First-principles data

[r²SCAN] K4H4TeS3 (space group P1) (remark: doubtful): energy of mixing from KHTe and KHS in the P1 structure = 9.847 meV/atom